Calculated properties

According to PBEsol on HSE06 geometries, a pair made of a fluorine-on-oxygen substitution and a zirconium-on-yttrium substitution in cubic yttrium oxide in No. 206 (charge -1, spin 1/2, on the Y site with 6 O at a mean 2.28 Å, about C1 symmetry, nucleus: Y with 6 O at 2.23 to 2.36 Å, 3.76 Å from the atom with the most spin) (remark: hardly checked against measurements for such a metal; the orbital term is left out, and may be large; the isotropic part lacks core polarization) has an isotropic HFCC of ⁸⁹Y of -18.9 MHz and an anisotropic ⁸⁹Y hyperfine parameter b (A∥ = a + 2b) of -2.33 MHz.

According to r²SCAN, a Zn atom (bonded to 3 O; to 4 O without the defect; 3.77 Å from the defect) at an O vacancy with one H 2.7 Å away (charge -1; as H on metal; the missing O was bonded to 1 In, 1 Ga and 1 Zn; the metals nearest to the vacant site are Zn at 1.8 Å, In at 1.8 Å, In at 2.8 Å, In at 2.9 Å and Ga at 3.1 Å) in amorphous In-Ga-Zn oxide (In:Ga:Zn = 4:2:3) (remark: such values missed their lab check; a learned potential made the glass; metals trap two of the electrons, and in HSE06 such forms are almost never as stable as charge +1) has a ⁶⁷Zn quadrupolar coupling constant C_Q of 47.4 MHz and a quadrupolar asymmetry of 0.69.

At the ωB97M-V/SMD//B3LYP-D4 level, the aqueous cleavage of the Si-As bond of SiF3-AsH2 (a cluster model of arsenic-doped silicon) by water (pure water, 3 explicit water molecules added, via the associative pathway) (remark: this method missed its lab check; in ωB97M-V/SMD it lies below a neighboring minimum, so is no barrier from that side) shows a G<sub>rel</sub> of the 1st TS (forming Si–O bond, 25 °C, zero at separated reactants) of 28.5 kJ mol⁻¹ and a ΔG‡(TS2, H transfer) measured from the separated reactants at 25 °C of 18.4 kJ mol⁻¹.

At the HSE06 level, a pair made of a scandium-on-silicon substitution and a vanadium-on-silicon substitution in 4H-silicon carbide (both on k sites of Si, spin moment 1 μB in charge state +1 and 0 μB in charge state 0, metastable in charge state 0) shows a mass-weighted displacement ΔQ between charge states +1 and 0 of 1.07 amu^½ Å and a maximum atomic displacement between charge states +1 and 0 of 0.14 angstrom.

According to BEEF-vdW on rescaled rev-vdW-DF2 geometries, S substituting for one Ni atom at a depth of 1.6 Å in Ni/Si-terminated NiSi(010) (crystal axes b, a, c in order of increasing length) (remark: the same calculation in rev-vdW-DF2 missed its lab check on pure metals; metastable, as the impurity lies over 1 eV lower away from the site) has a substitutional defect formation energy E<sub>f</sub> (μ_S from gas-phase H<sub>2</sub>S minus H<sub>2</sub>, μ_Ni from the ferromagnetic elemental solid) of 2.61 eV and a ΔE<sub>seg</sub> (this site minus the equivalent site at 5.0 Å depth) of -0.73 eV.

At the HSE06 level, a pair made of an aluminum-on-silicon substitution and a carbon-on-silicon substitution in beta-silicon nitride (total magnetic moment 1 μB for q = 0 and 0 μB for q = -1, metastable configuration at q = 0) shows an acceptor ionization energy (0/-) of 0.85 eV and a (0/-) thermodynamic transition level below the conduction band edge of 4.92 eV.

At the HISS level, Ti on Zn's site in zinc-blende ZnSe in F-43m (net spin 1 μB at charge +1 and 2 μB at charge 0) shows a mass-weighted displacement ΔQ between charge states +1 and 0 of 2.30 amu^½ Å and a maximum atomic displacement between charge states +1 and 0 of 0.09 angstrom.

According to HSE06, a pair made of a gallium-on-magnesium substitution and hydrogen in an interstitial position in B1 magnesium oxide (charge +1, spin 1/2, about C4v symmetry, nucleus: O with 5 Mg at 2.11 to 2.20 Å and 1 Ga at 2.12 Å, 2.56 Å from the atom with the most spin, mean of 4 alike) (remark: this charge is never the stable one) has a ¹⁷O Fermi contact term of -78.5 MHz, a uniaxial hyperfine constant b of the oxygen-17 nucleus (A∥ = a + 2b) of -12.3 MHz, a C<sub>Q</sub>(¹⁷O) of -1.84 MHz, a η<sub>EFG</sub> of 0.29, a local spin population from Voronoi analysis of 0.076 electrons and a PAW-sphere s spin population of the atom of 0.009 electrons.

At the G0W0@ωB97X-D3(BJ)//ωB97X-D3(BJ) level, gaseous Si(SiH3) (name: (silyl)silicon) (remark: not checked against measurements) shows a negative of the energy of occupied level 7 relative to vacuum, counted from the highest, degenerate levels grouped of 18.1 eV.

At the r²SCAN level, zinc impurity at the CSL Σ9 (114)[1-10] symmetric tilt boundary in fcc iridium (solute swapped for an Ir atom 2.7 Å from the plane of the boundary, one per 1.25 nm² of boundary area) (remark: this method missed its lab check) shows an energy change on moving the solute from a substitutional site in bulk Ir to the segregation site of -0.31 eV.

At the DD-r2SCAN level, a pair made of a titanium-on-hafnium substitution and nitrogen in an interstitial position in monoclinic hafnium oxide in No. 14 (total magnetic moment 0 μB for q = +1 and 1 μB for q = 0, metastable configuration at q = 0) (remark: one charge is never the lowest (negative U); such values missed their lab check) shows a vertical emission energy for radiative capture of an electron by the defect in charge state +1 of 1.70 eV and an E<sub>abs</sub> for electron photoemission to the conduction band from q = 0 (vertical) of 3.68 eV.

According to RPBE//rev-vdW-DF2, the reaction SiH3CH3* → CH3* + SiH3* on Si-terminated C54-TiSi2(111) precovered with 1.7 C6H6 per nm² (1.82 nm² cell) has an activation energy of the reverse reaction from the separately adsorbed products of 0.69 eV and a transition-state energy referenced to the vapor-phase reactant of 1.06 eV.

At the PBE0-D3(BJ)//ωB97X-D3(BJ) level, the gas-phase ligand exchange Sc(Me-amd)Cp2 + BH3 → ScHCp2 + BH2N(C(CH3)(NCH3))(CH3) (Me-amd: N,N'-dimethylacetamidinate) (remark: not checked against measurements) shows a reaction enthalpy ΔH<sub>r</sub> (298 K) of 40.7 kJ mol⁻¹.

At the r2SCAN ΔSCF level, a rhodium-on-gallium substitution in wurtzite gallium nitride (charge +2, atom: Ga with 4 N at 1.92 to 2.02 Å, 3.2 Å from the defect) (remark: such values missed their lab check, which had only other elements) shows a change in gallium 2p binding energy from its perfect-crystal value of 0.83 eV, an initial-state component of the gallium 2p XPS chemical shift, referenced to the defect-free host of 0.92 eV and a final-state term of the Ga 2p CLS (referenced to the defect-free bulk) of -0.09 eV.

According to rev-vdW-DF2, the boron atom adsorbed on the (110) surface of rhodium (B areal density 1.6 nm⁻², minimum-energy site) has a maximum displacement of the host atoms of 0.11 angstrom and an energy penalty for host lattice deformation of 0.22 eV.

According to r2SCAN-D4/SMD//B3LYP-D4, Si–Si bond breaking by F⁻ attack on SiH(SiH<sub>3</sub>)<sub>2</sub>-SiH<sub>3</sub> in water (cluster model for Si) (plus 4 explicit H2O, etchant conc. 1 M, proceeding associatively) (remark: this method missed its lab check; no saddle was found, so a constrained structure stands in for it) has a Gibbs free energy of TS2 (Si–Si bond cleavage) relative to the separated reactants at 25 °C of 112.6 kJ mol⁻¹ and a free-energy change at 25 °C on going from the isolated reactants to the third transition state (formation of the Si-O bond) of 116.0 kJ mol⁻¹.